Calculated properties

Compound & Symmetry & Method & Result \\
\hline
Ba3Cr2O7 & P-1 & r2SCAN+U & average Ba Bader charge 1.55 e; average Cr Bader charge 2.03 e; average O Bader charge -1.24 e \\
AgPt$_6$Hf & P4/mmm & DFT (r2SCAN) & calculated E$_g$ 0.0 eV \\